Simulation summary

With HSE, we obtain for Hf on the Sc site ($\mathrm{Hf_{Sc}}$) in tetragonal ScSi$_2$TaO$_8$ [I$\bar{4}$, #82] (1 out of 4) (remark: doubtful: the k-mesh, or the interpolation on it, may be too coarse) a calculated largest eigenvalue gap in the neighborhood of the Fermi level of 4.654 eV.
With HSE, we obtain for tetragonal CuRu$_2$Ti$_3$ [P4/mmm, #123] a DOS near E$_F$ (about ±0.2 eV) of 0.525 states/eV per atom.